Simulation summary

compound & case & functional & remark & result \\
\hline
model Ru native oxide: disordered RuO2 overlayer on Ru(0001), 3.8 OH per nm² & reaction MoF6 → MoF5* + F*, lateral cell area: 1.57 nm² & r2SCAN+rVV10 & a structure isn't fully relaxed; one patch of a glass that a learned potential made; the saddle may be that of another motion & d_TS(Mo–F) of the bond cleaved in the reaction 2.94 Å; lower bound on the magnitude of the imaginary vibrational frequency at the transition state 30 cm⁻¹ \\
pristine TiN(100) surface & reaction MoF6 → MoF5* + F* (dissociative adsorption), 1.16 nm² slab cell & r2SCAN+rVV10 & a structure isn't fully relaxed; its electronic state is in doubt & TS bond length of the Mo–F bond that is cleaved 2.56 Å; lower bound on the imaginary vibrational wavenumber of the transition state 209 cm⁻¹ \\